Simulation summary

DFT (PBEsol) gives GaAlSb₂ (P4̄m2, #115) a ρ of 4.876 g cm⁻³, a mean nearest-neighbour distance of 2.658 angstrom, an a-axis length of 4.349 angstrom, a unit-cell parameter c of 12.25 angstrom and a mean distance d_avg of the 4 nearest atoms from the Sb site of 2.660 angstrom.
DFT (PBEsol) predicts that BNO₄ (I4̄, #82) has a ρ of 3.064 g cm⁻³, a mean nearest-neighbour distance of 1.392 angstrom, an a-axis length of 4.005 angstrom, a unit-cell parameter c of 6.000 angstrom and a mean distance d_avg of the 4 nearest atoms from the N site of 1.375 angstrom.
DFT (PBEsol) gives Li₃Sb (Fm3̄m, #225) (+1.6% uniaxial strain along [110]) a ρ of 3.428 g cm⁻³, a mean nearest-neighbour distance of 2.810 angstrom, a shortest Sb–neighbor distance in the first coordination shell of 2.810 angstrom, a d_max from Sb to its first coordination shell of 2.831 angstrom and an average transverse strain of -0.288 %. When unstrained Li3Sb (β, Fm-3m) is measured, the density is 3.29 g/cm³.
DFT (PBEsol) gives zincblende ZnS (F4̄3m, #216) (-2% biaxial strain in the (001) plane) a ρ of 4.295 g cm⁻³, a mean nearest-neighbour distance of 2.305 angstrom, a shortest S–neighbor distance in the first coordination shell of 2.305 angstrom and a d_max from S to its first coordination shell of 2.305 angstrom. Measurements on unstrained ZnS (α, cubic, F-43m) find a density of 4.09 g/cm³ (293 K).